DFT results

crystal, symmetry, system, theory, remark, result
Y2Pd2In, P4/mbm, r2SCAN structure, LAK, -, "product ρλ of resistivity and mean free path (constant mean free path, along a) 25.4 ×10⁻¹⁶ Ω m²; product ρλ of resistivity and mean free path (constant mean free path, along c) 15.7 ×10⁻¹⁶ Ω m²; product ρλ of resistivity and mean free path (constant mean free path, from the conductivity's mean over directions) 21.1 ×10⁻¹⁶ Ω m²"
CaPtP, Pmc2₁, "DFT-r2SCAN optimised structure, a0 < c0 < b0", r²SCAN, "its Fermi surface is small, so slight doping could change this greatly; it has a gap, or nearly one, in some functional, so may be no metal", "product ρλ of resistivity and mean free path (constant mean free path, along a) 323 ×10⁻¹⁶ Ω m²; product ρλ of resistivity and mean free path (constant mean free path, along b) 340 ×10⁻¹⁶ Ω m²; product ρλ of resistivity and mean free path (constant mean free path, along c) 658 ×10⁻¹⁶ Ω m²; product ρλ of resistivity and mean free path (constant mean free path, from the conductivity's mean over directions) 397 ×10⁻¹⁶ Ω m²"
CaNi₂Si, P6₃/mmc, -, PBEsol, not checked against measurements, "product ρλ of resistivity and mean free path (constant mean free path, along a) 7.15 ×10⁻¹⁶ Ω m²; product ρλ of resistivity and mean free path (constant mean free path, along c) 31.6 ×10⁻¹⁶ Ω m²; product ρλ of resistivity and mean free path (constant mean free path, averaged over directions) 9.63 ×10⁻¹⁶ Ω m²"
MgCu2-type Al₂Ca, -, -, r²SCAN, not checked against measurements, product ρλ of resistivity and mean free path (constant mean free path) 11.7 ×10⁻¹⁶ Ω m²
half-Heusler MgPdSb, F-43m, -, HSE06, not checked against measurements, product ρλ of resistivity and mean free path (constant mean free path) 11.4 ×10⁻¹⁶ Ω m²
LuOsB₂, Pnma, "r2SCAN-relaxed structure, b < a < c", r²SCAN, -, "product ρλ of resistivity and mean free path (constant mean free path, along a) 27.6 ×10⁻¹⁶ Ω m²; product ρλ of resistivity and mean free path (constant mean free path, along b) 32.6 ×10⁻¹⁶ Ω m²; product ρλ of resistivity and mean free path (constant mean free path, along c) 34.7 ×10⁻¹⁶ Ω m²; product ρλ of resistivity and mean free path (constant mean free path, from the conductivity's mean over directions) 31.3 ×10⁻¹⁶ Ω m²"
LiCa2Ge3, Pnnm, "r2SCAN structure, axes c < a < b", r²SCAN, -, "product ρλ of resistivity and mean free path (constant mean free path, along a) 74.7 ×10⁻¹⁶ Ω m²; product ρλ of resistivity and mean free path (constant mean free path, along b) 686 ×10⁻¹⁶ Ω m²; product ρλ of resistivity and mean free path (constant mean free path, along c) 18.0 ×10⁻¹⁶ Ω m²; product ρλ of resistivity and mean free path (constant mean free path, from the conductivity's mean over directions) 42.7 ×10⁻¹⁶ Ω m²"
CaPtSi, P2₁3, at the r2SCAN equilibrium geometry, LAK, -, product ρλ of resistivity and mean free path (constant mean free path) 37.8 ×10⁻¹⁶ Ω m²
Mg₃Ni₂Ga, Fd3̄m, at the r2SCAN equilibrium geometry, r2SCAN with spin–orbit coupling, -, product ρλ of resistivity and mean free path (constant mean free path) 15.1 ×10⁻¹⁶ Ω m²
alpha-MoSi2, I4/mmm, -, HSE06, not checked against measurements, "product ρλ of resistivity and mean free path (constant mean free path, along a) 76.1 ×10⁻¹⁶ Ω m²; product ρλ of resistivity and mean free path (constant mean free path, along c) 66.8 ×10⁻¹⁶ Ω m²; product ρλ of resistivity and mean free path (constant mean free path, averaged over directions) 72.7 ×10⁻¹⁶ Ω m²"
β-LiPb, Pm3̄m, -, HSE06, not checked against measurements; the lattice has imaginary phonons at 295 K in one or more functionals, product ρλ of resistivity and mean free path (constant mean free path) 8.40 ×10⁻¹⁶ Ω m²
AuBe5-type ZrCu₅, -, at the r2SCAN equilibrium geometry, r2SCAN with spin–orbit coupling, -, product ρλ of resistivity and mean free path (constant mean free path) 11.3 ×10⁻¹⁶ Ω m²